At the DFT (r2SCAN) level, cobalt boride (Co₇B) [Im-3m, No. 229] shows an incompressibility of 220 GPa.
At the r²SCAN+rVV10 level, a (10-14) slab of potassium scandium telluride (KScTe₂) [R-3m, No. 166] shows an IP of 4.61 eV.
At the DFT (r2SCAN) level, Sc4MnRuIn2 [P4/mmm] shows a ΔE_f of -0.40 eV per atom.
At the DFT (r2SCAN) level, scandium aluminum oxide (ScAl₃O₆) [Pna2₁, No. 33] shows a ΔE_f of -3.39 eV per atom.
According to r²SCAN+rVV10, SnSb2O7 [Pnma] has a calculated energy band gap of 1.47 eV.
According to DFT (r2SCAN), Fe7Al8 [C2/m] has a calculated energy band gap of 0.00 eV.
According to DFT (r2SCAN), Ag2SeO4 [Pnma] has a ΔE_f of -0.52 eV per atom. When Ag2SeO4 (Fddd) is measured, the formation enthalpy is -420.5 kJ/mol (298 K).
According to AFQMC on cohesion (against r²SCAN), Ge₂MoO₇ [C2, No. 5] has an AFQMC correction to the cohesive energy of -0.02 eV per atom.
According to diffusion Monte Carlo on cohesion (with LDA's fixed nodes), Ca₂SCl₂ [R-3m, No. 166] has a cohesive energy E_coh from diffusion quantum Monte Carlo of 4.54 eV per atom.
At the DFT (r2SCAN) level, copper magnesium oxide (Cu₄MgO₃) [P2₁/m, No. 11] shows a calculated energy band gap of 0.00 eV.
At the DFT (r2SCAN) level, CaMnZnP2 [P2/m] shows a ΔE_f of -0.92 eV per atom.
According to DFT (r2SCAN), Zn36O35 [P3m1] (no spin) has a crystal density of 5.76 g/cm3 and a cohesive energy per atom of 3.75 eV per atom.
According to DFT-PBEsol, Hf5Nb3 [Pmma] has an atomic volume of 20.1 A^3/atom.
At the DFT (r2SCAN) level, intermetallic Mg₃Mn₂Al₃ [P4/mmm, No. 123] shows a ΔE_f of -0.12 eV per atom.
According to r²SCAN+rVV10, a (0001)-oriented Zr₂N₂Te surface [P6₃/mmc, No. 194] has a work function Φ of 5.23 eV.
At the DFT (r2SCAN) level, cobalt gallium germanide (CoGaGe₂) [R-3m, No. 166] shows a ΔE_f of -0.04 eV per atom.